First-principles data

When BaAl2S4 (space group Cccm, No. 66) is calculated with r2SCAN meta-GGA, the mass density is 2.94 g/cc, the ΔE vs. competing phases is -44 meV atom⁻¹ and the cohesive energy Ec is 4.74 eV/atom. When KSiBO4 (space group R3, No. 146) is calculated with r2SCAN meta-GGA, the mass density is 2.77 g/cc, the ΔE vs. competing phases is 38 meV atom⁻¹ and the cohesive energy Ec is 6.00 eV/atom. When LiAlTi2O6 (space group R3, No. 146) is calculated with r2SCAN meta-GGA, the mass density is 3.93 g/cc, the ΔE vs. competing phases is 25 meV atom⁻¹ and the cohesive energy Ec is 6.32 eV/atom. When WOs4 (space group Cmcm, No. 63) is calculated with r2SCAN meta-GGA, the mass density is 21.81 g/cc, the cohesive energy Ec is 8.09 eV/atom and the D(EF) is 0.64 per eV per atom. When K2Mg(CO3)2 (space group P-3m1) is calculated with r²SCAN+rVV10, the mass density is 2.63 g/cc and the cohesive energy Ec is 5.35 eV/atom. In experiments on K2Mg(CO3)2 (amorphous), the density is 2.39 g/cm³ (glass). We ran r2SCAN meta-GGA on PdF3 (space group R-3) and found that its mass density is 5.28 g/cc, its ΔE vs. competing phases is -99 meV atom⁻¹ and its cohesive energy Ec is 3.17 eV/atom. We ran r2SCAN meta-GGA on LiLaP2 (space group P21/m, No. 11) and found that its mass density is 4.19 g/cc, its ΔE vs. competing phases is 1 meV atom⁻¹ and its cohesive energy Ec is 4.29 eV/atom. We ran r2SCAN meta-GGA on Na5Cr2Nb3O10 (space group P-6m2, No. 187) and found that its mass density is 5.08 g/cc, its ΔE vs. competing phases is 45 meV atom⁻¹ and its cohesive energy Ec is 5.35 eV/atom.